Simulation summary

r2SCAN meta-GGA predicts that Co1 Ni1 Sn2 Sr1 (space group P4/nmm, No. 129) (lattice fixed to that of SrNiIrSn2) has a theoretical E_g of 0.00 eV.

r2SCAN meta-GGA gives Al2 Ni1 (space group C2/m, No. 12) (+1.5% biaxial strain in (100), no Poisson relaxation) a theoretical E_g of 0.00 eV.

HSE06 hybrid DFT predicts that SnHg2Zn2Se5 (space group R3m) has a theoretical E_g of 0.56 eV.

HSE06 hybrid DFT predicts that MnPt2Pd8 (space group C2/m) (spins ferromagnetic) has a theoretical E_g of 0.00 eV.

DD-RSH-CAM gives Be1 Hg1 Se2 Te2 Zn2 (space group P1, No. 1) a theoretical E_g of 2.16 eV.

sX-LDA gives Cd1 K2 Si1 Te4 (space group I-42m, No. 121) (ordering with I-42m symmetry, 33% of pairs unlike) a theoretical E_g of 0.41 eV.

HSE06 hybrid DFT gives Cu1 I1 O2 Sr2 (space group R-3m, No. 166) (biaxially strained by -2.4% in the (0001) plane) a theoretical E_g of 4.05 eV.

r2SCAN meta-GGA predicts that MnPd5As (space group P4/mmm) (-3% biaxial strain in the (001) plane) (remark: not the ground state) has a theoretical E_g of 0.00 eV.

r2SCAN+D3(BJ) gives C16H10HgN4O2 (space group P-1) a theoretical E_g of 2.08 eV.

HSE06 hybrid DFT gives Y4AgZn (space group P4/mmm) a theoretical E_g of 0.00 eV.

MGGAC gives Ag1 Cl6 Fr2 (space group Fm-3m, No. 225) (4.5 GPa) a theoretical E_g of 0.00 eV.

HISS gives C5 Ge1 Si4 Sn2 (space group Pmm2, No. 25) (5 GPa) a theoretical E_g of 0.00 eV.

HSE06+D3(BJ) gives S2 Sc2 Se1 (space group R-3m, No. 166) a theoretical E_g of 2.68 eV.

HSE06 hybrid DFT gives Mg1 Ni2 O3 (space group Cmmm, No. 65) (lattice fixed to that of MgCu2O3) (remark: doubtful: the run may have ended in a false, metastable or unconverged electronic or spin state) a theoretical E_g of 1.08 eV.

r2SCAN meta-GGA predicts that Pd1 Pt1 Si4 V6 (space group Pm, No. 6) (lattice fixed to that of PtPdNi6Si4) has a theoretical E_g of 0.00 eV.

LAK predicts that CaC4O4 (space group I41/amd) has a theoretical E_g of 4.41 eV.